With r2SCAN, we obtain for a Ti_Al substitutional defect at the Σ9 (221)[1-10] symmetric tilt GB in RuAl (CsCl type) (solute on the Al site 1.7 Å away from the interface plane, boundary area of 0.80 nm² per solute atom) (remark: not checked against measurements) an energy of the segregated solute minus that of the solute on a substitutional site in bulk RuAl of 0.10 eV.